{"formula": "hydroxylated monoclinic HfO2(001) surface (7.6 bridging OH/nm²)", "case": "surface Hf atom (bonded to 7 O; 1.3 Å below the adsorbate-free surface's top heavy atom) beside reacted XeF2 (split into Xe (with no bond to the surface) and 2 × F (on Hf)), coverage 0.95 per nm²", "xc": "PBEsol ΔSCF on r²SCAN+rVV10 geometries", "remark": "its lab check passed, but had no case like this; other products may be lower; less sure for a transition metal in a compound", "XPS chemical shift of Hf 4f7/2 from the substrate component [eV]": 0.32}